In experiments on VSi2 (hexagonal, P6222), the formation enthalpy is -122.2 kJ/mol (298 K).
Task: estimate the rMS-RPBEl result for tetragonal VSi2 (vanadium disilicide) (space group #139).
Answer: heat of formation -0.40 eV per atom

Task: estimate the SevenNet-0 (machine-learned potential) result for NdHg (space group Pm-3m).
Answer: heat of formation -0.48 eV per atom

Task: estimate the r2SCAN result for tetragonal Pt-Ag-Au compound Pt6AgAu (space group #123) (superlattice with 2/2 periodicity).
Answer: mean atomic volume 15.7 Å³ per atom

Task: estimate the r2SCAN+rVV10 result for D023 TiAl3 (space group I4/mmm).
Answer: near-Fermi-level density of states (DOS, window half-width ≈ 0.4 eV) 0.328 states/eV per atom